We ran rev-vdW-DF2 on the reaction RuCl(CO)3* → RuCl(CO)2* + CO* on Al/Ru-terminated RuAl(110) and found that its Ru–O distance in the transition state, breaking bond is 2.91 Å, its absolute value of the transition-state imaginary frequency, frozen slab is 58 cm^-1, its net Bader charge on the adsorbate in the activated complex is -2.35 e and its zero-point energy contribution to the forward activation barrier is 0.00 eV.